amorphous Ga2O3, holes trapped by the film itself, mean over sites by HSE06 (remark: this method missed its lab check; a learned potential made the glass) → E_vert(+1→0) referenced to the valence band maximum 2.62 eV, vertical trap depth below the conduction band edge for q = +1 → 0 1.13 eV
amorphous B64Si36 oxide by r2SCAN+rVV10 (remark: a learned potential made the glass) → density ρ 2.002 g/cm3, Young's modulus of elasticity 31.721 GPa, average coordination number of the cations 3.364, average nearest-neighbor bond length 1.475 angstrom, formation energy relative to the pure elements -2.697 eV/atom
amorphous Si83La17 oxide by r2SCAN+rVV10 (remark: a learned potential made the glass) → density ρ 3.02 g/cm3
amorphous Zn62In38 oxide by r2SCAN+rVV10 (remark: a learned potential made the glass) → mean Born effective charge of indium 3.16 e, mean Born effective charge of oxygen -2.11 e, mean Born effective charge of zinc 2.11 e